When a sheet of SnIn2Te4 is calculated with r2SCAN+SOC, the E_vac − EF is 5.11 eV. We ran DFT-PBE on MnRh2O4 [Fd-3m] (+4.5% shear strain between [001] and [110]) (remark: doubtful) and found that its CBM effective mass is 0.67 m0. When TaNbO5 [Pmm2] is calculated with CHGNet 0.3.0+D3(BJ) (machine-learned potential), the volume per atom is 14.2 Å³ per atom. We ran DFT-PBEsol on NbWMo3 [Fmm2] ((001) in-plane biaxial strain of +1%) and found that its density of states within about 0.2 eV of the Fermi energy is 0.511 states/eV per atom and its average in-plane stress (tensile positive) is 4.135 GPa. When a sheet of InSbSTe2 (on the lattice of BiSbSTe2) is calculated with DFT-PBE (remark: doubtful), the IP is 5.68 eV. When an atomically thin sheet of Sc2Ge2S5 is calculated with WC, the IP is 6.08 eV. We ran r2SCAN+rVV10+SOC on YSc2In2N5 [Imm2] (remark: doubtful) and found that its hole effective mass mh* harmonically averaged over directions is 0.433 m0. When Au2CuIn3Sn6 [P3m1] (+1.6% biaxial (0001) strain at constant perpendicular cell length) is calculated with BLYP, the density of states within about 0.4 eV of the Fermi energy is 0.458 states/eV per atom. We ran DFT-PBEsol on BiGeSbTe4 [I-4m2] and found that its volume per atom is 31.7 Å³ per atom. When LaSbSc2O6 [R32] (at p = 16 GPa) is calculated with DFT-r2SCAN, the hole effective mass mh* harmonically averaged over directions is 1.018 m0. When Ru2PS2Br [P2_1] is calculated with DFT-PBEsol (remark: doubtful: the average over energy may be far from the value at the Fermi level itself, and can even change the other way), the density of states within about 0.4 eV of the Fermi energy is 0.207 states/eV per atom. When MnCo2Au [Pmm2] is calculated with DFT (LDA), the magnetic moment per atom is 1.72 μB/atom. When Hg4TeSe3 [P-43m] is calculated with PET-OMAD-S (machine-learned potential), the longitudinal sound speed in the polycrystalline material is 2.861 km s⁻¹, the polycrystalline shear wave velocity is 1.305 km s⁻¹ and the Debye temperature from elastic constants is 140.5 K. We ran rev-vdW-DF2 on WMoSSe3 [P3m1] (+4.5% shear strain between [1-100] and [11-20]) (remark: doubtful) and found that its CBM effective mass is 0.55 m0. When Hf3ZrO8 [P-42m] (+1% biaxial (001) strain at constant perpendicular cell length) is calculated with PW91, the CBM effective mass is 0.87 m0. We ran DFT-PBEsol on MnNi3N [P4/mmm] (remark: doubtful) and found that its ΔEf is -0.11 eV atom⁻¹.